Calculated properties

## initially bare CoSi2(111), ending in a Si-Co-Si trilayer, after adsorbing 16.4 F per nm², reaction 1/2 F2(g) → F(surface), 1.10 nm² cell
r2SCAN+rVV10 results
remark: not checked against measurements; a rebuilt layer, which a real surface needn't reach; r2SCAN+rVV10's magnetism here may be an artefact
integral reaction energy at this coverage, averaged from zero coverage: -4.19 eV
coverage-averaged reaction energy, 12.8 nm⁻² → this coverage: -3.87 eV

## (0001)-oriented α-Al2O3 with a hydroxylated surface (15.3 bridging OH sites/nm²), ordered monolayer of the silanetriol C6H8O3Si (O-H* + R-Si(OH)3 → O-Si(OH)2R* + H2O, R = phenyl), 3.41 molecules per square nanometre, with 2 in the computational cell
optB88-vdW on rev-vdW-DF2 geometries results
remark: this kind of calculation missed its lab check; such changes were mostly too negative; the silanes aren't cross-linked
coating-induced work function change Δφ from the vacuum level shift under flat-band conditions: 0.31 eV

## splitting of an adsorbed C2H6 molecule into 2 CH3 adspecies on Al/Ni-terminated NiAl(110)
rev-vdW-DF2 results
remark: this method missed its lab check; the surface itself rearranges
ETS − EIS, with the adsorbed reactant as initial state: 2.85 eV
transition-state energy referenced to the vapor-phase reactant: 2.66 eV

## a-InGaZnO4 (6.9 OH/nm²), C atom (bonded to H, N and C; one of 2 alike) of intact adsorbed pyridine, θ = 0.86 nm⁻²
PBEsol ΔSCF on r2SCAN+rVV10 geometries results
remark: its lab check passed, but had no case like this; one small patch, and a learned potential made the glass; the surface is metastable, as it has a lower form; a bond of the surface opens
C 1s binding energy (referenced to the vacuum level of the adsorbate-free surface, calibrated to one measured line): 290.91 eV

## Heusler Au2ScAl
TASK results
remark: not checked against measurements; the lattice has imaginary phonons at 295 K in one or more functionals
Fermi surface area (both spin channels included): 30.2 Å⁻²
average Fermi velocity: 8.98 ×10⁵ m/s
density of states at the Fermi level: 0.434 states/(eV atom)

## amorphous oxide with a metal composition of In:Ga:Zn = 4:1:1, O atom (bonded to 3 In and 1 Zn; 3.35 Å from the defect) at an O vacancy (charge 0; the missing O was bonded to 2 In and 2 Ga; nearest metals Ga at 1.5 Å, Ga at 1.7 Å, In at 2.3 Å, In at 2.4 Å and Ga at 3.4 Å)
HSE06 on r2SCAN geometries results
remark: such values missed their lab check; a learned potential made the glass; the structure isn't a minimum in HSE06
¹⁷O quadrupolar coupling constant C_Q: -2.44 MHz

## Ru(0001) (clean surface), HfCl4 adsorbed on a full inhibitor layer of hexafluoroacetylacetone (enol) (bound by Hhfac → C5HO2F6* + ½ H2; 2.5 per nm²), 1.57 nm² of surface per supercell
r2SCAN+rVV10 results
d(Hf_mol···F_inh), shortest: 3.09 Å
Hf height of the precursor above the pristine layer's top heavy atom: 1.5 Å
q_Bader of the adsorbed molecule: 0.03 e

## dissociation of rearranged CoO2⁺ into CoO⁺ and O in the gas phase
ωB97M-V//ωB97X-D3(BJ) results
remark: not checked against measurements; unsure, as CCSD(T) disagrees; spin-contaminated; lacks the spin-orbit correction
dissociation energy D_0: 3.11 eV

## surface reaction PF2O_ads → PF2_ads + O_ads on single-crystal Rh(111)
RPBE//rev-vdW-DF2 results
remark: not checked against measurements
ΔEr (each adsorbed species calculated separately): 0.36 eV

## dissociation of adsorbed Al(C2H5)F into adsorbed AlF and C2H5 on the Al-terminated Al3Ta(110) surface
optB88-vdW//rev-vdW-DF2 results
remark: the same calculation in rev-vdW-DF2 missed its lab check; the saddle has no imaginary mode on a rigid slab; the saddle is mainly another motion than the bond's breaking
ETS − EIS, with the adsorbed reactant as initial state: 0.99 eV

## [WO2(C2H5O2)(OH)(H2O)](aq), distorted octahedral, singlet, ligand bound by 1 alcohol O and 1 alcohol OH, protonated at coordinated alcohol O; ligand, in any protonation state: ethylene glycol
ωB97M-V/SMD//B3LYP-D4 with no outer waters results
energy of the highest occupied molecular orbital: -10.458 eV
E_LUMO (possibly a diffuse state): 0.752 eV
continuum-model energy of solvation: -170.4 kJ/mol
dipole moment: 15.81 D

## YRh2B2C (I4/mmm), crystal structure from r2SCAN
r2SCAN with spin–orbit coupling + Boltzmann transport with a constant mean free path results
remark: the same calculation in r2SCAN missed its lab check
Hall carrier concentration nH at 295 K (from the magnitude of the mean RH): 1.94 ×10²² cm⁻³
μH/λ at 295 K (mean free path λ in nm): 2.31 cm²/(V s)